First-principles data

formula	case	functional	remark	¹¹⁵In nuclear quadrupole coupling constant (C_Q) [MHz]
InGaZnO4 quenched into the amorphous state at 270 K ps⁻¹	In atom (bonded to 6 O; 2.03 Å from the defect) at an O vacancy (charge +2; the missing O was bonded to 3 In and 1 Ga; nearest metals In at 2.0 Å, In at 2.2 Å, Ga at 2.8 Å, In at 2.8 Å and In at 3.5 Å)	HSE06 on r²SCAN geometries	such values missed their lab check, which had only other elements; a learned potential made the glass; the structure isn't a minimum in HSE06; includes a lasting rearrangement of the glass	-143